Calculated properties

Crystal	Symmetry	System	Method	Computed widest DOS gap near the Fermi level EF [eV]	Computed energy gap between occupied and unoccupied states [eV]
Rb2ScInCl6	R-3	neutral Cl interstitial, 30-atom cell	r²SCAN+D3(BJ)-ATM	1.625	0.897